Computed values

crystal & space group & system & theory & remark & result \\
\hline
hexagonal lanthanum oxide & - & Co substitutional on La (Co$_\text{La}$), charge +2, spin 3, about Cs symmetry, nucleus: La with 7 O at 2.32 to 2.77 Å, 3.39 Å from the atom with the most spin & PBEsol on HSE06 geometries & a lower, rearranged state exists; not a gapped ground state in this method & Voronoi spin population of the atom 0.006 electrons \\
β-Si3N4(0001) with 6.0 NH2 and 6.0 NH per nm² & - & band of the bend of NH bonded to Ru and Si (the lower in wavenumber of 2 such; one mode per cell) at the reacting site after the step N-H* + RuCp2 → N-Ru(C5H5)* + CpH, 1.5 nm² cell & r2SCAN+rVV10 & the product may have lower forms; less sure, as it couples to atoms that were held & fraction of the band's vibrational character from the assigned motion 80 % \\
amorphous Si$_{30}$B$_8$O$_{72}$ (borosilicate glass, 4 B : 15 Si) & - & one CO2 molecule, at one cell's bottleneck, in a ring of 6 Si, 1 B and 7 O atoms, centred 1.88 Å from the nearest atom of the undisturbed glass, closest contact C to O 2.43 Å & r2SCAN+rVV10 & the glass is a bond-switching model & diffusion jump length λ 4.6 angstrom; largest net atomic displacement in the glass network on barrier crossing 0.5 angstrom; saddle-point energy of that single hop relative to its higher-energy endpoint (lower-precision settings) 0.03 eV; diffusion barrier of that individual hop from its more stable site, with coarser settings 1.41 eV \\
Ti(N(CH3)2)2Cl2 adsorbed on Si-terminated C54-TiSi2(111) precovered with 13.9 H per nm² & - & simulation cell of 1.36 nm² in the surface plane & rev-vdW-DF2 & this method missed its lab check on clean surfaces; the surface itself rearranges; may include a further rebuilding of the surface; it binds differently on the clean surface & change in E$_{ads}$ with respect to the pristine surface (positive = less strongly bound) 1.07 eV \\
non-crystalline In–Ga–Zn oxide with [In]:[Ga]:[Zn] = 2:3:1 & - & Ga atom (bonded to 5 O; 2.99 Å from the defect) at interstitial H (charge +1; as a hydroxyl; nearest metals Ga at 2.4 Å, Ga at 2.5 Å, In at 2.7 Å, Ga at 2.9 Å and Ga at 3.0 Å) & DFT-r2SCAN & such values missed their lab check; a learned potential made the glass & C_Q (e²qQ/h) of ⁷¹Ga 19.0 MHz; EFG tensor asymmetry 0.07 \\
N vacancy near the interface of SiO$_2$ on the polar faces of GaN & - & 0.7 Å into GaN from interface 2, N-face GaN (000$\bar{1}$) / SiO$_2$, mixed 3 Ga, 1 Si coordination & TASK & one site in one model; the defect moves or rebonds away from this site; the same calculation in HSE06 missed its lab check & defect effective U parameter centered on charge state +1 4.05 eV; defect effective U parameter centered on charge state 0 -1.57 eV \\
amorphous In-Zn-O with In:Zn = 2:1 & - & In atom (bonded to 4 O; to 5 O without the defect; 1.98 Å from the defect) at an O vacancy (charge 0; the missing O was bonded to 3 In; nearest metals In at 1.6 Å, In at 2.0 Å, In at 2.4 Å, Zn at 3.1 Å and In at 3.5 Å) & DFT-r2SCAN & such values missed their lab check, which had only other elements; a learned potential made the glass & ¹¹⁵In nuclear quadrupole coupling constant (C_Q) 146 MHz; EFG tensor asymmetry 0.19 \\
TaP & I41md & free-standing 0.57 nm thick (001) film, 4 atomic layers, unlike faces with the top one Ta-terminated, with 9 O atoms/nm² adsorbed in an ordered layer on the top face, 300 K, current along the less conductive in-plane <100> axis & DFT-r2SCAN & not checked against measurements & ballistic conductance normalised to width 2.83 G₀/nm; area-specific ballistic conductance G$_{bal}$/A 0.384 ×10¹⁵ S/m²; ballistic conductance per area normalized to the bulk value 7.52; conductivity normalised by its bulk value at the same constant τ 6.75 \\
reaction Ni(dmap)2* → Ni(CH3N(CH3)CH2C(CH3)O)(dmap)* + H* on Al/Ni-terminated NiAl(110) precovered with 21.9 Ni per nm² & - & 1.64 nm² cell, dmap: 1-dimethylamino-2-propoxide & optB88-vdW//rev-vdW-DF2 & the same calculation in rev-vdW-DF2 missed its lab check on clean surfaces' barriers & transition-state energy relative to the adsorbed reactant 0.92 eV; E$_{TS}$ − E(gas-phase reactant) -2.10 eV \\
B-doped anatase TiO$_2$ (3 B substituting for Ti and 1 interstitial B per 16 formula units) & - & lowest-energy configuration in the search, zero-stress geometry, symmetry P1, a ≤ b along the parent anatase axes, single-domain crystal at constant strain, 0 K & DFT-PBEsol & the same calculation in r2SCAN+rVV10 missed its lab check & relative permittivity ε$_r$ in the a direction from the D–E chord between ±1 MV/cm 35.6; induced polarization P$_{ind}$ (1 MV/cm, E ∥ a, stiffer sense) 3.02 μC cm⁻²; dielectric energy density under 1 MV/cm applied in the less polarizable sense along a 1.50 J/cm³; induced dipole moment per unit volume along a at 1 MV/cm (softer bias polarity) 3.11 μC cm⁻²; capacitive energy density at an a-axis electric field of 1 MV/cm with the softer polarity 1.56 J/cm³ \\
the reaction AlCl3* → AlCl2* + Cl* on Al/Co-terminated CoAl(110) precovered with 14.3 Al per nm² & - & 0.91 nm² cell & harmonic transition-state theory on r2SCAN+rVV10//rev-vdW-DF2 & the same calculation in rev-vdW-DF2 missed its lab check on clean surfaces' barriers; the slab's lower magnetic state isn't used; may be too fast, as any rise to the separated fragments isn't counted & log10 of the forward rate coefficient in s⁻¹ at 200 °C 10.6; log10 of the forward rate coefficient in s⁻¹ at 300 °C 11.0; log10 of the forward rate coefficient in s⁻¹ at 400 °C 11.3; log10 of the reactive uptake coefficient per gas-surface collision at T = 300 °C 0.0 \\
initially bare Al(111), then modified (added Cl: 14.5 per nm²) & - & recoil ejection of Cl from the surface, kick along the outward normal to the Cl atom, which has 1 Cl-Al bond to the surface and is outermost, 0.83 nm² cell at 0 K, one trajectory after a recoil of 4.307 eV, the departing fragment being the kicked atoms with any ligands that hung on them, less any that have broken away & r2SCAN molecular dynamics & - & peak retarding force on the leaving fragment 3.14 eV/Å; rise of the departing fragment at the maximum attractive force 1.76 angstrom \\
ZnF$_2$ (110) & - & ligand transfer F* + BBr3 → Br* + BFBr2, which hands Br to a top Zn atom (originally bonded to 5 F), lateral cell area of 1.65 nm² & r2SCAN+rVV10 & - & Bader charge of the reacting Zn atom at the transition state 1.44 e; Bader charge of the reacting F atom at the transition state -0.88 e; Bader charge of the reacting B atom at the transition state 1.88 e; Bader charge of the reacting Br atom at the transition state -0.47 e \\
α-PdCl2(110) & - & reaction Pd* + 2 Cl* + 2 H(Me2amd)(g) → Pd vacancy + Pd(Me2amd)2(g) + 2 HCl(g) (Me2amd = N,N'-dimethylacetamidinate) at a top Pd atom (originally bonded to 4 Cl), 1.55 nm² cell & r2SCAN+rVV10 & this method missed its lab check on which materials etch & energy of the overall reaction per atom removed 4.45 eV \\
monoclinic HfO2 & P21/c & Nb on Hf's site next to interstitial F, charge 0, atom: O with 1 Nb at 1.95 Å and 2 Hf at 2.11 to 2.15 Å, 1.9 Å from the defect & DFT-r2SCAN & - & ground-state q$_{Bader}$(O) -1.22 e; change in O Bader charge relative to the perfect crystal 0.07 e \\
α-cristobalite SiO2(101) with 4.9 single silanols per nm² & - & band of the torsion of OH bonded to Si (mixed with the C-O stretch of O bonded to Al and C; Al-O stretch of O bonded to Al and C; the higher in wavenumber of 2 such; one mode per cell) at the reacting site after the step O-SiMe3* + AlMe2(OiPr) → O-AlMe(OiPr)* + SiMe4 (earlier: SiMe3(NMe2) binds at O-H and loses NMe2 as HNMe2), 1.6 nm² cell & rev-vdW-DF2 & such values missed their lab check in r2SCAN+rVV10; the product may have lower forms & ω$_{harm}$ 1022 1/cm \\
gaseous Mn(NH2)(CO)3 & - & name: amidotricarbonylmanganese & r2SCAN-D4//ωB97X-D3(BJ) & not checked against measurements & vertical ionisation energy (VIE) 8.47 eV; electron affinity at the fixed neutral geometry 1.40 eV \\
ditungsten carbide & P$\bar{3}$1m & vacancy-mediated migration of vanadium, on the W sublattice, in a pair with one W vacancy & RPBE on r2SCAN geometries & not checked against measurements & solute–vacancy binding energy (positive = attractive) -0.02 eV \\
isolated Ni(ads) on biaxially strained Cu(111) (ε = −1.5%, compressive) & - & - & transition-state theory on RPBE with r2SCAN+rVV10's prefactor & not checked against measurements; functionals disagree on its spin; only a scale, as the barrier is under 3 kT & per-path rate constant for hopping in the lowest-barrier direction at 25 °C 5.4e+11 s⁻¹; per-path rate constant for hopping in the lowest-barrier direction at 100 °C 7.1e+11 s⁻¹; per-path rate constant for hopping in the lowest-barrier direction at 250 °C 9.8e+11 s⁻¹; per-path rate constant for hopping in the lowest-barrier direction at 400 °C 1.2e+12 s⁻¹ \\
ordered Hf$_{0.5}$Zr$_{0.5}$O$_2$ & Pc & Al–Ti complex (Al$_\text{Zr}$–Ti$_\text{Hf}$), ordered alloy, ground-state structure in each charge state & DFT-r2SCAN & the pair may not be bound; not checked against measurements & trap level E$_t$ − E$_v$ (3-/2-) 4.33 eV; ∂(ε(-2/-3) − E$_{VBM}$)/∂P 19 meV/GPa; pressure coefficient of the energy separation from the (-2/-3) level up to the CBM -6 meV/GPa \\
the reaction SiH4* → SiH3* + H* on Si-terminated TaSi2(10-12) precovered with 3.9 N(CH3)2 per nm² & - & 1.53 nm² cell & harmonic transition-state theory on optB88-vdW//rev-vdW-DF2 & the same calculation in rev-vdW-DF2 missed its lab check on clean surfaces' barriers; the layer rearranges into a higher form than its reference, and a lower one may exist & log10 of the forward rate coefficient in s⁻¹ at 200 °C 12.8; log10 of the forward rate coefficient in s⁻¹ at 300 °C 12.9; log10 of the forward rate coefficient in s⁻¹ at 400 °C 13.0; base-10 logarithm of the reaction probability per incident gas molecule at 300 °C, if not blocked by the layer -2.8 \\
hafnium carbide(111) & Fm$\bar{3}$m & 16.1 Å thick slab, stepped cut, 6.56 × 6.56 Å surface cell, γ = 60°, topmost C atom on one of the two faces & DFT-r2SCAN & r2SCAN probably overstates the clean faces' magnetism; may depend on the slab's thickness & net Bader charge, the lower of its 2 different values -1.64 e; Bader atomic charge (maximum of 2 unique values) -1.12 e; closest C-Hf contact 2.125 angstrom; atomic magnetic moment, the lower of its 2 distinct values 0.03 μB; local magnetic moment, greater of 2 distinct values 0.09 μB; nearest-neighbor C-C distance 1.304 angstrom \\
zinc-blende GaAs & F-43m & Sn on Ga's site next to a vacancy of Ga, charge -1, spin 1/2, about C1 symmetry, nucleus: As with 4 Ga at 2.45 to 2.48 Å, 4.07 Å from the atom with the most spin, the lower in isotropic coupling's size of 2 such & DD-PBE0 on HSE06 geometries & probably depends on the cell's size; sensitive to the k-mesh; the isotropic part lacks core polarization & isotropic part of the ⁷⁵As hyperfine interaction 13.7 MHz; b(⁷⁵As) (anisotropic hf term, A∥ = a + 2b) 14.3 MHz \\
reaction Ru(PhEt)(chd)* → Ru(chd)* + PhEt* on Ru(0001) precovered with 7.5 CO per nm² & - & 1.59 nm² cell, PhEt: ethylbenzene, chd: 1,3-cyclohexadiene & rev-vdW-DF2 & this method missed its lab check on clean surfaces' barriers; any barrier to entering the layer is left out; DFT didn't follow the whole path; the saddle is mainly another motion than the bond's breaking & E$_{TS}$ − E(gas-phase reactant) -0.81 eV \\
amorphous Ga-Zn oxide (Ga:Zn = 5:1) & - & O atom (bonded to 3 Ga; 3.59 Å from the defect) at an O vacancy holding two H (charge 0; as two H on metals; the missing O was bonded to 3 Ga; nearest metals Ga at 1.7 Å, Ga at 1.9 Å, Ga at 2.0 Å, Ga at 3.2 Å and Zn at 3.2 Å) & DFT-r2SCAN & such values missed their lab check; a learned potential made the glass; includes a lasting rearrangement of the glass & ¹⁷O quadrupole coupling constant (C_Q) 5.48 MHz; EFG tensor asymmetry 0.27 \\
the reaction Si2H6* → 2 SiH3* on Si-terminated tetragonal MoSi2(112) precovered with 1.8 C6H6 per nm² & - & 1.65 nm² cell & harmonic transition-state theory on RPBE//rev-vdW-DF2 & - & base-10 logarithm of the reaction probability per incident gas molecule at 300 °C, if not blocked by the layer -17.0 \\
isolated Mo atom on Rh(111) precovered with 1/4 monolayer of N & - & - & r2SCAN+rVV10 & not checked against measurements; the slab's magnetism may be an artefact; the added element's arrangement is assumed & minimum activation energy for surface diffusion by hopping 1.038 eV \\
Si(001)/SiO$_2$ interface & - & Si dangling bond (backed by three Si, a centre of the Pb family) near the interface, 0.9 Å into the Si from interface 1, total charge 0, reaction: Si-H + H′2 → Si-H′ + HH′ & DFT-r2SCAN & one path at one site in one model; the same calculation in HSE06 missed its lab check & initial-state energy relative to the isolated neutral passivated site and gas-phase H$_2$ 0.10 eV; E(TS) w.r.t. isolated passivated site (q = 0) + gas-phase H$_2$ 2.74 eV; final-state energy relative to the isolated neutral passivated site and gas-phase H$_2$ 0.24 eV \\
yttrium aluminum garnet (YAG) & - & Fe substitutional on Y (Fe$_\text{Y}$) & DFT-r2SCAN & - & on-site magnetic moment of Fe in the -1 charge state, integrated over the PAW sphere 3.67 μB; on-site magnetic moment of Fe in the -2 charge state, integrated over the PAW sphere 3.06 μB \\
tungsten & Pm$\bar{3}$n & Si at a substitutional site (Si$_\text{W}$), energetically preferred site among the inequivalent ones & DFT-r2SCAN & not checked against measurements & E$_{sol}$(Si) vs. bulk Si 0.15 eV \\
reaction H$_2$* → 2 H* on Si-terminated tetragonal WSi$_2$(112) precovered with 7.2 F per nm² & - & simulation cell of 1.24 nm² in the surface plane & r2SCAN+rVV10//rev-vdW-DF2 & the same calculation in rev-vdW-DF2 missed its lab check on clean surfaces' barriers; the surface itself rearranges; may include a further rebuilding of the surface & transition-state energy relative to the adsorbed reactant 0.93 eV; reverse barrier referenced to the products adsorbed separately 1.61 eV; E$_{TS}$ − E(gas-phase reactant) 0.84 eV; transition-state destabilization relative to the clean surface, both energies referenced to the gas (positive = less stable) 0.29 eV \\
isolated Mo atom adsorbed on Pt(111) covered by two pseudomorphic Cu overlayers & - & - & RPBE & not checked against measurements; the adatom is metastable, as it's lower once it enters or rearranges the surface; it may sink or react before it hops; it's partly embedded in the top layer; functionals disagree on its spin; the added element's arrangement is assumed & minimum activation energy for surface diffusion by hopping 0.268 eV; activation energy for adatom exchange with a surface atom 0.089 eV \\